{"formula": "Ca2OS", "sg": "#166", "xc": "HSEsol", "CBM effective mass [m0]": 0.45}